First-principles data

At the r2SCAN level, Ca3Hf2TiAs6 (space group C2/m) shows a band centre from the Fermi level (filled shells, As 4p) of -2.59 eV.
At the r²SCAN+rVV10 level, CaIn2Sb2 (space group R-3m, rhombohedral) shows a band centre from the Fermi level (filled shells, Sb 5p) of -2.96 eV.